DFT results

K2MgGeTe4 in I-42m by r2SCAN → magnetic moment 0.0 μ_B/atom
orthorhombic Ba$_{2}$O$_{2}$PbSnSr$_{4}$ in Cmmm by r2SCAN+rVV10 → magnetic moment 0.0 μ_B/atom
orthorhombic Ca$_{3}$O$_{5}$Zr in Pmc2$_{1}$ by r2SCAN → magnetic moment 0.0 μ_B/atom
hexagonal BaCO$_{3}$ in P$\bar{6}$2m by r2SCAN → magnetic moment 0.0 μ_B/atom
monoclinic FeO$_{6}$RhS in P2$_{1}$/c by r2SCAN+U+rVV10 → magnetic moment 0.0 μ_B/atom
orthorhombic CP$_{2}$V$_{4}$ in Pbam by r2SCAN → magnetic moment 0.0 μ_B/atom
CoNi3Be4 in Im-3m by r2SCAN → magnetic moment 0.0 μ_B/atom
Sr3Y2Si3 in Pc by r2SCAN (remark: the magnetic order is undecided) → magnetic moment 0.0 μ_B/atom
orthorhombic Cu$_{2}$VZn in Pmmm by r2SCAN (remark: the magnetic order is undecided) → magnetic moment 0.0 μ_B/atom
monoclinic CsInPt$_{2}$ in C2/c by r2SCAN → magnetic moment 0.0 μ_B/atom
monoclinic Ca$_{2}$MnO$_{6}$Os in P2$_{1}$/c by r2SCAN+U → magnetic moment 0.0 μ_B/atom
monoclinic CeCuSe$_{2}$ in P2$_{1}$/c by r2SCAN (remark: the magnetic order is undecided) → magnetic moment 0.2 μ_B/atom
tetragonal Co$_{2}$V$_{5}$ in I4/mmm by r2SCAN → magnetic moment 0.3 μ_B/atom
tetragonal Cr$_{4}$Ga$_{3}$Ni in P$\bar{4}$m2 by r2SCAN → magnetic moment 0.0 μ_B/atom
monoclinic Ni$_{3}$O$_{5}$V in C2/m by r2SCAN+U → magnetic moment 0.0 μ_B/atom
ZnFeInO4 in Cm by r2SCAN+U (remark: the magnetic order is undecided) → magnetic moment 0.2 μ_B/atom
tetragonal GaSi$_{2}$Zr in I4/mmm by r2SCAN → magnetic moment 0.0 μ_B/atom
Pd2O3 in Cmmm by r2SCAN (remark: the magnetic order is undecided) → magnetic moment 0.0 μ_B/atom
monoclinic GaO$_{3}$Ru in P2$_{1}$/c by r2SCAN → magnetic moment 0.0 μ_B/atom
orthorhombic O$_{5}$Si$_{2}$Zn in C222$_{1}$ by r2SCAN → magnetic moment 0.0 μ_B/atom
rhombohedral Li$_{8}$PtS$_{6}$ in R$\bar{3}$ by r2SCAN → magnetic moment 0.0 μ_B/atom
tetragonal Al$_{3}$Fe in P4/mmm by r2SCAN → magnetic moment 0.0 μ_B/atom
orthorhombic SiTa$_{4}$ in Cmmm by r2SCAN → magnetic moment 0.0 μ_B/atom
trigonal Bi$_{4}$Cr$_{2}$Sn in P3m1 by r2SCAN+rVV10 → magnetic moment 0.0 μ_B/atom
orthorhombic AlNS$_{2}$Ti in Pmmn by r2SCAN+rVV10 → magnetic moment 0.0 μ_B/atom
triclinic BaCr$_{2}$S$_{5}$Sn in P$\bar{1}$ by r2SCAN → magnetic moment 0.0 μ_B/atom
rock-salt AsLa in Fm$\bar{3}$m by r2SCAN+rVV10 → magnetic moment 0.0 μ_B/atom
orthorhombic FeP$_{3}$Si$_{2}$ in Imm2 by PBEsol → magnetic moment 0.0 μ_B/atom
orthorhombic HfN$_{4}$Si$_{2}$ in Pnma by r2SCAN → magnetic moment 0.0 μ_B/atom
cubic F$_{8}$SeSi in F$\bar{4}$3m by r2SCAN+rVV10 → magnetic moment 0.0 μ_B/atom
monoclinic BaGa$_{2}$Se$_{5}$Sr in C2/c by r2SCAN → magnetic moment 0.0 μ_B/atom
tetragonal B$_{2}$CGd in P4$_{2}$/mbc by r2SCAN (remark: the magnetic order is undecided) → magnetic moment 0.0 μ_B/atom